With r2SCAN on r2SCAN+rVV10 geometries, we obtain for a Cl atom (in Cl3Zr; bonded to Zr; one of 2 alike) of the adsorbed product of the step O-H* + ZrCl4 → O-ZrCl3* + HCl on amorphous HfO2 surface at a coverage of 6.7 OH per nm² (coverage 0.84 per nm²) (remark: one small patch, and a learned potential made the glass; the product may have lower forms) a net Bader charge of the chlorine atom in the ground state of -0.65 e, a Bader charge of Cl with the core hole (hole charge included) of 0.09 e, a change in adsorbate Bader electron population from the ground state to the core-hole state (overestimates electron transfer) of 0.21 and an initial-state Cl 2p3/2 CLS range over like atoms (max − min) of 0.31 eV.
Calculations on Al(i) diffusion in zinc-blende InP in F-43m, cubic (path: the lowest for long-range travel, charge +1) with DFT-r2SCAN (remark: a rival form or path lies close; this method missed its lab check) yield an activation energy for migration under hydrostatic strain, volume change -1.5% of 0.855 eV, an activation energy for migration under hydrostatic strain, volume change +1.5% of 0.919 eV, an activation energy for migration in the most favorable orientation, (001) biaxial strain of -2% of 0.838 eV, an activation energy for migration in the most favorable orientation, (001) biaxial strain of +2% of 0.918 eV, a diffusion barrier for the most favourable orientation under uniaxial [110] loading, strain -1% of 0.847 eV and a diffusion barrier for the most favourable orientation under uniaxial [110] loading, strain +1% of 0.864 eV.
Calculations on the point defect Si(Al) in θ-Al2O3 (charge 0, spin 1/2, on the Al site with 4 O at a mean 1.77 Å, about C1 symmetry, nucleus: O with 1 Si at 1.69 Å and 2 Al at 1.88 to 1.92 Å, 1.69 Å from the atom with the most spin) with DFT-HSE06 (remark: this charge is never the stable one) yield an a_iso(¹⁷O) of -117 MHz, a ¹⁷O anisotropic hfi parameter (A∥ − a)/2 of -9.38 MHz, a ¹⁷O quadrupolar coupling constant CQ of 3.82 MHz, an EFG asymmetry (Vxx − Vyy)/Vzz of 0.89, a net unpaired spin inside the atomic Voronoi polyhedron of 0.076 electrons and a s contribution to the site's PAW-sphere spin magnetisation of 0.012 electrons.
Calculations on an O atom (bonded to 3 In and 1 Zn; 1.74 Å from the defect) at an O vacancy holding two H (charge +2; as one H on metal and a hydroxyl; the missing O was bonded to 2 In and 2 Zn; nearest metals In at 2.1 Å, In at 2.2 Å, Zn at 2.6 Å, Zn at 3.1 Å and Zn at 3.2 Å) in amorphous phase of In-Ga-Zn-O with 2:1:3 cation stoichiometry with DFT-r2SCAN (remark: not checked against measurements; a learned potential made the glass; without the cell's charged background, about 0.2 eV higher per unit of positive charge; with the core hole its sign may differ) yield an O 1s XPS binding energy shift (initial-state approximation) referenced to the mean of all O sites in the defect-free film of -0.03 eV and an O 1s binding energy shift without final-state effects, relative to the same atom in the absence of the defect of 0.14 eV.
With HSE06 ΔSCF on r2SCAN geometries, we obtain for Mg on Al's site next to a vacancy of Al in rhombohedral LaAlO3 in R-3c (charge -2, atom: O with 1 O at 1.49 Å, 1 Al at 2.09 Å and 4 La at 2.59 to 2.82 Å, 1.8 Å from the defect) (remark: such values missed their lab check) an O 1s binding energy shift with respect to the pristine bulk of 2.02 eV.
Calculations on the aqueous cleavage of the Si-C bond of Si(OH)3-CH3 (a cluster model of a low-k organosilicate) by HF2⁻ (6 further explicit waters, etchant at 1 mol/L, associative path) with r2SCAN-D4/SMD//B3LYP-D4 (remark: this method missed its lab check) yield a ΔG‡(25 °C, largest rise from reactants or any earlier minimum) of 139.0 kJ/mol and a log10 of the per-bond transition state theory rate in s⁻¹ at 25 °C in 1 M etchant of -11.6.
With DFT-r2SCAN, we obtain for the recoil ejection of SiF from the surface of Cl-passivated Si(111) (one Cl per top-layer Si) after substitution of F for Cl at 5.2 nm⁻² (kick along the outward normal to the group SiF as a whole, which has 3 Si-Si bonds to the surface and whose Si lies 2.06 Å below the highest atom, 1.15 nm² cell at 0 K) (remark: this method missed its lab check on differences between elements' cohesive energies) an unrelaxed binding energy of SiF (cost of removal as a neutral unit, all atoms fixed) of 6.13 eV.
Calculations on the reaction Si-O + HBr → Si-Br + H-O of one molecule with one Si-O bond in La2Si2O7 (amorphous) (at one 1.7 Å bond picked for a low product, with the attacked Si bonded to 4 O, and the leaving O to 2 Si at an angle of 140° to the bond) with r2SCAN+rVV10 (remark: this method missed its lab check on reaction energies; a learned potential made the glass; other bonds change too; the search is unsure in glasses with a metal; the molecule splits at another bond first) yield a reaction energy relative to the gas-phase molecule and the pristine glass (negative = exothermic) of -0.57 eV.
Calculations on decohesion at a (001) layer of chromium atoms substituting for molybdenum in MoSi2 in I4/mmm, tetragonal (C11b structure, 2.44 Cr per nm² or 1 per 4 primitive cells of the plane, neutral cell, cut between atomic planes 1.33 Å apart, with Si outermost on both sides, with Cr on the relaxed surface after cleaving) with DFT-r2SCAN yield an E_vac − EF (of the face with Cr) of 4.56 eV.
With binary-encounter-Bethe (BEB) theory on G0W0 levels//ωB97X-D3(BJ), we obtain for gaseous GeCl2(NMe3) (name: dichloro(trimethylamine)germanium) (remark: not checked against measurements) an electron-impact total ionization cross section (TICS) at 70 eV of 22.3 Å², an electron-impact total ionization cross section (TICS) at 100 eV of 21.3 Å², an electron-impact total ionization cross section (TICS) at 200 eV of 16.4 Å², an electron-impact total ionization cross section (TICS) at 500 eV of 9.37 Å² and an electron-impact total ionization cross section (TICS) at 1000 eV of 5.62 Å².
Calculations on an O atom (bonded to 2 In and 1 Ga at 1.87 to 2.19 Å) in In-Ga-O in the amorphous phase (In:Ga at. ratio 2:1) (defect-free, quenched sample 3) with DFT-r2SCAN (remark: such values missed their lab check; a learned potential made the glass) yield an electric quadrupole coupling constant C_Q of the O-17 nucleus of 3.57 MHz and an electric-field-gradient (EFG) asymmetry η of 0.54.
Calculations on the reaction PCH3* → CH3* + P* on Cu(111) with harmonic transition-state theory on rev-vdW-DF2 (remark: this method missed its lab check on barriers) yield a log10(k1/s⁻¹), forward step, T = 200 °C of -0.3, a log10(k1/s⁻¹), forward step, T = 300 °C of 2.0, a log10(k1/s⁻¹), forward step, T = 400 °C of 3.6 and a log10(k_rev/s⁻¹) at 300 °C, per site at unit coverages of 7.7.
Calculations on 4 layers of GaSe stacked AbbA BccB CbbC BccB (anion sites in capitals) (sites lettered from the bottom, anions in capitals) with rev-vdW-DF2 (remark: not checked against measurements) yield a mean on-site electrostatic potential of layer 2 with respect to that of layer 1 (layers labeled from the bottom) of -13.8 mV, a mean on-site electrostatic potential of layer 3 with respect to that of layer 2 (layers labeled from the bottom) of -0.3 mV and a mean on-site electrostatic potential of layer 4 with respect to that of layer 3 (layers labeled from the bottom) of -11.4 mV.
With r2SCAN+rVV10, we obtain for the etch step (*O)SiF3 + HF(g) + HF(g) → *OH + HF(g) + SiF4(g) (HF breaking the last Si-O back bond, with a second HF as the proton's relay; once the site has reacted with 2 HF) on α-quartz SiO2(10-10) with a vicinal silanol density of 7.6 nm⁻² (1.31 nm² cell) (remark: the saddle covers only a later part of the step) a ZPE correction to the activation energy from the adsorbed state of 0.00 eV and a ΔE_ZPE of the transition state vs. separated reactants of 0.16 eV.
With transition-state theory with Eckart tunneling on ωB97M-V//ωB97X-D3(BJ), we obtain for the gas-phase ligand exchange Sn(CH3)4 + Si(CH3)3(N(CH3)2) → Sn(N(CH3)2)(CH3)3 + Si(CH3)4 (remark: not checked against measurements) a log10 of the per-collision reaction probability at 100 °C in the high-pressure limit of -37.0, a log10 of the per-collision reaction probability at 200 °C in the high-pressure limit of -30.8, a log10 of the per-collision reaction probability at 300 °C in the high-pressure limit of -26.8 and a log10 of the per-collision reaction probability at 400 °C in the high-pressure limit of -23.9.
With rev-vdW-DF2, we obtain for the step (CH3)2NNH2* → CH3N(CH2)NH2* + H* on TMM-precovered Ru(0001) (2.9 TMM/nm²) (1.02 nm² cell, tmm: trimethylenemethane) (remark: this method missed its lab check on clean surfaces' barriers; the barrier may be too high, as the path starts above the reactants' lowest state) a forward activation barrier from the adsorbed reactant of 1.01 eV, a TS energy vs. gas-phase reactant of 0.47 eV and a change in apparent activation energy relative to the clean surface, both measured from the gas phase of 1.73 eV.
With one-shot HSE06 on r2SCAN+rVV10 orbitals and geometries, we obtain for an unsupported (101) nanosheet comprising 5 cationic layers of t-ZrO2 (P42/nmc) (indexed on a 3.6 × 3.6 × 5.2 Å cell, with 3 NH3 taken up on each face per 45 Å² cell) (remark: not checked against measurements; sensitive to the arrangement of H; the k-mesh can miss a band edge) a bulk-referenced electron affinity (average of the two surfaces) of 0.08 eV.
Calculations on the gas-phase ligand exchange Ta(C2H5)(CH3)3Cl + Zn(C2H5)2 → Ta(C2H5)2(CH3)3 + Zn(C2H5)Cl with ωB97M-V//ωB97X-D3(BJ) (remark: not checked against measurements) yield a ΔH of reaction at 298 K of 23.3 kJ/mol, a reaction Gibbs energy ΔrG at 100 °C and 1 bar of 40.5 kJ/mol, a reaction Gibbs energy ΔrG at 200 °C and 1 bar of 43.6 kJ/mol, a reaction Gibbs energy ΔrG at 300 °C and 1 bar of 46.3 kJ/mol and a reaction Gibbs energy ΔrG at 400 °C and 1 bar of 48.8 kJ/mol.
With LC-ωPBE-D3(BJ)/SMD//B3LYP-D4, we obtain for the aqueous cleavage of the Si-O bond of Si(OH)2F-OSi(OH)3 (a cluster model of SiO2) by acid hydrolysis with H3O⁺ (2 further explicit waters, etchant at 1 mol/L, an alternative to the lowest path found, associative path) (remark: this method missed its lab check; probably too high, as the hydronium must stay beside the bond) a ΔG‡(25 °C, largest rise from reactants or any earlier minimum) of 82.5 kJ/mol.
With DD-RSH-CAM, we obtain for W on In's site in InAl3P4 in P-43m (an ordered alloy) (remark: a charge may not be stable) a maximum stable charge state of 2 e.
Calculations on parallel-stacked bilayer CaCl2 of CdI2 type with AbC–BcA layer sequence (sites lettered from the bottom, anions in capitals) with optB86b-vdW (remark: not checked against measurements) yield a stacking energy relative to AbC AbC of -11.57 meV per unit cell, an interlayer spacing d (between the facing atomic planes) of 2.894 Å, an interlayer shear frequency ωS in the rigid-layer model of 24.5 cm^-1 and a rigid-layer breathing mode frequency of 39.9 cm^-1.
Calculations on an ordered monolayer of the amine C10H6F17N (R-NH2 → RNH2*, R = 1H,1H,2H,2H-perfluorodecyl) on bare Co(0001) (2.72 molecules per nm², 1 per cell) with rev-vdW-DF2 (remark: this kind of calculation missed its lab check; such tilts were far too large) yield a tail tilt angle θ from the surface normal of 48 degrees.
With optB86b-vdW on r2SCAN geometries, we obtain for Fe on Ti's site in TiSi in Pnma (remark: not checked against measurements) a solution energy of Fe relative to bulk Fe and bulk Ti of 2.19 eV.
With DFT-r2SCAN, we obtain for polar orthorhombic (Pca21) HfO2 with Y on 6.25% of the cation sites and compensating vacancies on 1.56% of the O sites, with the dopants filling adjacent cation planes in turn, normal to the polar phase's c axis (stress-free, Hf30Y2O63 cell, uniform polarization reversal with the polar and spacer layers swapping roles) (remark: not checked against measurements) an energy of the switched state referenced to the as-built state, dopants staying on the same sites of 10.4 meV per formula unit and a c-axis spontaneous polarization, half the polarization change on switching of 47.8 μC cm⁻².